Simulation summary

Compound  Symmetry  System  Method  Remark  Formation enthalpy [eV/atom]
ThNF  R-3m  -  r²SCAN  -  -3.14
Na4Y2ScInS8  C2/m  -  LDA  doubtful: it includes the strain energy of another functional's geometry  -1.68
Mg-Sc-Pt compound Mg2Sc2Pt3  R-3m  -  LDA  doubtful: it includes the strain energy of another functional's geometry  -0.98
Gd-Cd-Ga compound GdCdGa  P63/mmc  -  PBEsol  -  -0.51
BaSrCdLaTe4  P2/m  -  LDA  -  -1.29
Mg4Nb2S9  P63/m  -  r²SCAN  -  -1.30
NiAs-type niobium(II) sulfide  -  NiAs-type input structure  PBEsol  -  -1.11
CaAu2GeS2Se2  P21212  -  HSE06  -  -0.71
Pb3CdSnTe5 (lead cadmium tin telluride)  R3m  R3m site ordering, fraction of unlike pairs = 21%  r²SCAN  -  -0.44
Cd2Be5S7 (cadmium beryllium sulfide)  R3m  -  HSE06  doubtful: it includes the strain energy of another functional's geometry  -0.92
RbSnTe2 (rubidium tin telluride)  I4/mcm  -  optB86b-vdW  doubtful: it includes the strain energy of another functional's geometry  -0.60
LaTi2FeO6 (lanthanum titanium iron oxide)  R3  -  rSCAN  doubtful: it includes the strain energy of another functional's geometry  -3.02
InGeP  P63mc  -  OFR2  -  0.05
Cd3SnPbSe5 (cadmium tin lead selenide)  R3m  -  WC  doubtful: it includes the strain energy of another functional's geometry  -0.53
W-Ru compound W2Ru  P-3m1  -  vdW-DF  doubtful: it includes the strain energy of another functional's geometry  0.23
In8Ge3 (indium germanide)  C2/m  -  optB88-vdW  doubtful: it includes the strain energy of another functional's geometry  0.13